Computed values

α-In<sub>2</sub>Se<sub>3</sub>-type monolayer Ga<sub>2</sub>SSe<sub>2</sub> (Se-Ga-S-Ga-Se, bottom to top), optimized from a polar initial structure, lower metal tetrahedrally and upper metal octahedrally coordinated | PBEsol with spin-orbit coupling (remark: not checked against measurements) | energy of the valence band top at the Gamma point measured from the vacuum level above -6.086 eV | lowest conduction-band energy referred to the vacuum above (at 0.96 of the way from the zone centre to M) -4.837 eV